DFT results

formula & case & method & remark & result \\
\hline
brookite-type TiO2 with 1 Zn on the Ti sublattice and 1 vacancy on the O sublattice per 8 formula units & stress-free P1 structure, lowest-energy arrangement identified & r2SCAN+rVV10 & not checked against measurements; the brookite cell's phonons weren't tested & mean bond length of Ti 1.922 Å; effective coordination number of Ti 5.3; mean bond length of Zn 1.942 Å; effective coordination number of Zn 3.9 \\
periodic stack of TiO2 and SiO2 (100) layers sharing one rutile lattice & 2 and 1 cation planes in turn, stress-free, space group Pnnm & r2SCAN+rVV10 & not checked against measurements & mean bond length of Ti 1.935 Å; shortest bond of Ti 1.881 Å; effective coordination number of Ti 5.8; largest displacement of Ti from its ideal site 0.09 Å; mean bond length of Si 1.806 Å; shortest bond of Si 1.756 Å \\
anatase TiO2 with 2 Al for Ti and 1 O vacancy in 16 formula units & lowest arrangement found, stress-free, space group P2/m & r2SCAN+rVV10 & not checked against measurements & mean bond length of Ti 1.933 Å; effective coordination number of Ti 5.8; mean bond length of Al 1.855 Å; effective coordination number of Al 5 \\
brookite TiO2 with 1 Al for Ti and 1 V for Ti in 8 formula units & stress-free P1 structure, lowest-energy arrangement identified & r2SCAN+rVV10 & not checked against measurements; the brookite cell's phonons weren't tested & mean bond length of Ti 1.937 Å; effective coordination number of Ti 5.7; mean bond length of V 1.823 Å; effective coordination number of V 4.9; mean bond length of Al 1.899 Å; effective coordination number of Al 5.9 \\
TiO2 (anatase, 8 f.u. cell, 1 Zr in place of Ti) & fully optimized at 0 GPa, P-42m space group & r2SCAN+rVV10 & not checked against measurements & mean bond length of Ti 1.949 Å; effective coordination number of Ti 5.9; mean bond length of Zr 2.060 Å; effective coordination number of Zr 5.9 \\
anatase cell of 8 TiO2 units with 1 Nd and 1 Ta occupying Ti positions & stress-free P1 structure, lowest-energy arrangement identified & r2SCAN+rVV10 & not checked against measurements & mean bond length of Ti 1.938 Å; shortest bond of Ti 1.781 Å; effective coordination number of Ti 5.6; largest displacement of Ti from its ideal site 0.37 Å; mean bond length of Nd 2.314 Å; shortest bond of Nd 2.228 Å \\
brookite-type TiO2 with 2 Gd on the Ti sublattice and 1 vacancy on the O sublattice per 8 formula units & most stable of the configurations tested, unstressed P-1 structure & r2SCAN+rVV10 & not checked against measurements; the brookite cell is partly reconstructed; the brookite cell's phonons weren't tested & mean bond length of Ti 1.915 Å; effective coordination number of Ti 5; mean bond length of Gd 2.319 Å; effective coordination number of Gd 6.9 \\
anatase TiO2 supercell of 8 formula units with 1 Ta substituting for Ti and 1 N for O & stress-free Cm structure, most stable atomic arrangement found & r2SCAN+rVV10 & not checked against measurements & mean bond length of Ti 1.951 Å; effective coordination number of Ti 5.9; mean bond length of Ta 1.984 Å; effective coordination number of Ta 5.9 \\
Ba-doped, O-deficient anatase TiO2 (1 Ba_Ti + 1 V_O in 16 f.u.) & stress-free P1 structure, lowest-energy arrangement identified & r2SCAN+rVV10 & not checked against measurements; the anatase cell is partly reconstructed & mean bond length of Ti 1.933 Å; shortest bond of Ti 1.745 Å; effective coordination number of Ti 5.6; largest displacement of Ti from its ideal site 0.57 Å; mean bond length of Ba 2.635 Å; shortest bond of Ba 2.427 Å \\
TiO2 (anatase, 12 f.u.) with 4 of the Ti sites occupied by Al and 2 of the O sites vacant & most stable of the configurations tested, unstressed C2/c structure & r2SCAN+rVV10 & not checked against measurements & mean bond length of Ti 1.906 Å; shortest bond of Ti 1.776 Å; effective coordination number of Ti 5.2; largest displacement of Ti from its ideal site 0.45 Å; mean bond length of Al 1.833 Å; shortest bond of Al 1.778 Å \\
anatase TiO2 with 1 Be for Ti and 2 F for O in 8 formula units & lowest arrangement found, stress-free, space group P1 & r2SCAN+rVV10 & not checked against measurements & mean bond length of Ti 1.935 Å; effective coordination number of Ti 5.8; mean bond length of Be 1.560 Å; effective coordination number of Be 3 \\
Ce-doped brookite TiO2 (1 Ce on Ti sites per 8 f.u.) & cell and ions fully relaxed at 0 GPa, P1 & r2SCAN+rVV10 & not checked against measurements; the brookite cell's phonons weren't tested & mean bond length of Ti 1.942 Å; effective coordination number of Ti 5.6; mean bond length of Ce 2.210 Å; effective coordination number of Ce 5.9 \\
anatase cell of 16 TiO2 units with 2 Ga and 1 Mo occupying Ti positions & most stable of the configurations tested, unstressed P-4m2 structure & r2SCAN+rVV10 & not checked against measurements & mean bond length of Ti 1.944 Å; shortest bond of Ti 1.902 Å; effective coordination number of Ti 5.9; largest displacement of Ti from its ideal site 0.09 Å; mean bond length of Ga 1.968 Å; shortest bond of Ga 1.924 Å \\
α-PbO2-like TiO2 with 1 Ti → Be and 1 O vacancy per 16-formula-unit cell & stress-free P1 structure, lowest-energy arrangement identified & r2SCAN+rVV10 & not checked against measurements; the α-PbO2-type cell is partly reconstructed; the α-PbO2-type cell's phonons weren't tested & mean bond length of Ti 1.930 Å; effective coordination number of Ti 5.3; mean bond length of Be 1.639 Å; effective coordination number of Be 3.8 \\
anatase cell of 8 TiO2 units with 1 Al and 1 Sb occupying Ti positions & most stable of the configurations tested, unstressed P-42m structure & r2SCAN+rVV10 & not checked against measurements & mean bond length of Ti 1.945 Å; effective coordination number of Ti 5.9; mean bond length of Al 1.903 Å; effective coordination number of Al 6; mean bond length of Sb 1.972 Å; effective coordination number of Sb 6 \\
brookite TiO2 with 2 B for Ti and 1 O vacancy in 8 formula units & lowest arrangement found, stress-free, space group P1 & r2SCAN+rVV10 & not checked against measurements; the brookite cell is partly reconstructed; the brookite cell's phonons weren't tested & mean bond length of Ti 1.926 Å; effective coordination number of Ti 5.4; mean bond length of B 1.475 Å; effective coordination number of B 3.9 \\
anatase TiO2 with 1 Ca for Ti and 2 Ta for Ti in 16 formula units & lowest arrangement found, stress-free, space group P1 & r2SCAN+rVV10 & not checked against measurements & mean bond length of Ti 1.948 Å; shortest bond of Ti 1.814 Å; effective coordination number of Ti 5.8; largest displacement of Ti from its ideal site 0.17 Å; mean bond length of Ca 2.180 Å; shortest bond of Ca 2.111 Å \\
TiO2 (rutile) & (001) epitaxial film at a biaxial misfit strain of +3%, I-4 phase & r2SCAN+rVV10 & not checked against measurements & mean bond length of Ti 1.953 Å; shortest bond of Ti 1.870 Å; effective coordination number of Ti 5.6; largest displacement of Ti from its ideal site 0.15 Å; largest displacement of O from its ideal site 0.02 Å \\
α-PbO2-type TiO2 with 1 In for Ti and 1 P for Ti in 8 formula units & lowest arrangement found, stress-free, space group P1 & r2SCAN+rVV10 & not checked against measurements; the α-PbO2-type cell's phonons weren't tested & mean bond length of Ti 1.916 Å; effective coordination number of Ti 4.9; mean bond length of P 1.563 Å; effective coordination number of P 4; mean bond length of In 2.152 Å; effective coordination number of In 5.7 \\
anatase TiO2 with 4 interstitial H and 1 Ti vacancy in 16 formula units & most stable of the configurations tested, unstressed P-4 structure & r2SCAN+rVV10 & not checked against measurements & mean bond length of Ti 1.943 Å; shortest bond of Ti 1.815 Å; effective coordination number of Ti 5.9; largest displacement of Ti from its ideal site 0.10 Å; largest displacement of O from its ideal site 0.27 Å; mean bond length of H 0.993 Å \\
Si-doped rutile TiO2 (3 Si replacing Ti in 8 formula units) & stress-free P-1 structure, one SQS configuration & r2SCAN+rVV10 & not checked against measurements; functionals give different space groups & mean bond length of Ti 1.938 Å; shortest bond of Ti 1.822 Å; effective coordination number of Ti 5.7; largest displacement of Ti from its ideal site 0.14 Å; mean bond length of Si 1.760 Å; shortest bond of Si 1.708 Å \\
TiO2 (rutile) & (001) film at 50% of the full misfit strain on RuO2, space group P42/mnm & r2SCAN+rVV10 & not checked against measurements & mean bond length of Ti 1.946 Å; shortest bond of Ti 1.945 Å; effective coordination number of Ti 6; largest displacement of Ti from its ideal site 0.00 Å; largest displacement of O from its ideal site 0.01 Å \\
brookite TiO2 with 2 Sc for Ti and 1 O vacancy in 16 formula units & lowest arrangement found, stress-free, space group P1 & r2SCAN+rVV10 & not checked against measurements; the brookite cell's phonons weren't tested & mean bond length of Ti 1.924 Å; effective coordination number of Ti 5.4; mean bond length of Sc 2.083 Å; effective coordination number of Sc 5.9 \\
α-PbO2-type TiO2 with 1 La and 1 P both substituting for Ti per 8 formula units & stress-free P1 structure, lowest-energy arrangement identified & r2SCAN+rVV10 & not checked against measurements; the α-PbO2-type cell is probably only metastable; the α-PbO2-type cell is partly reconstructed; the α-PbO2-type cell's phonons weren't tested & mean bond length of Ti 1.886 Å; effective coordination number of Ti 4.7; mean bond length of La 2.486 Å; effective coordination number of La 6.3; mean bond length of P 1.538 Å; effective coordination number of P 4 \\